Simulation summary

rhombohedral Ba5Al4Si4H6(0001) surface (R3m); r²SCAN+rVV10; E_surf: 0.46 J m⁻²
NC-Si(NH)-O-Si-Cl dimer configuration at ε = +1%; VASP (PBE, half hole); ΔBE(N 1s): -0.85 eV; Si 2p XPS shift of the right-hand atom: 1.61 eV